Calculated properties

We ran r2SCAN+rVV10+SOC on Sn3HfS5Se3 (space group Pm) and found that its average volume per atom is 24 Å³ per atom.

When Zr2Ti5HfO2 (space group I4/mmm) is calculated with DFT (r2SCAN), the average volume per atom is 16 Å³ per atom.

We ran DFT (r2SCAN) on Co4Ir6RuMo (space group P-1) (remark: doubtful) and found that its average volume per atom is 13 Å³ per atom.

When Al2Cu2S2TeSe (space group Pm) is calculated with DFT (r2SCAN), the average volume per atom is 21 Å³ per atom.

We ran DFT (PBEsol) on TiV5Pt2 (space group P-4m2) and found that its average volume per atom is 14 Å³ per atom.

We ran EAM (force field) on MoTa2Ti6 (space group P-3) (remark: doubtful) and found that its average volume per atom is 18 Å³ per atom.

When ordered Hf0.5Ti0.5Se2 (space group Pc) is calculated with SevenNet-l3i5+D3(BJ) (machine-learned potential), the average volume per atom is 21 Å³ per atom.

When Rh3Nb2Mg (space group P4/mmm) is calculated with DFT (r2SCAN), the average volume per atom is 15 Å³ per atom.

We ran PET-OMat-S (machine-learned potential) on AuCu2Co2Hf3 (space group Ama2) and found that its average volume per atom is 16 Å³ per atom.

When Al6WNb (space group C2/m) is calculated with DFT (r2SCAN), the average volume per atom is 15 Å³ per atom.

We ran DFT (r2SCAN) on ordered Rb2Se0.5Te0.5 (space group R-3m) and found that its average volume per atom is 48 Å³ per atom.

When Ir2LaSrGe4 (space group Amm2) is calculated with PET-OMAD-S (machine-learned potential), the average volume per atom is 21 Å³ per atom.